Computed values

single N-for-O substitution in amorphous-phase InGaZnO$_4$, O site, originally CN = 3 with r(O–Ga) = 1.84, 1.88 Å and r(O–Zn) = 2.03 Å by HSE06 (relaxed in HSE06) (remark: a learned potential made the glass; not checked against measurements, and a related check on crystals missed; the RPA puts such levels lower in energy; one site in one model) => transition level below conduction band (+1/-1) 0.93 eV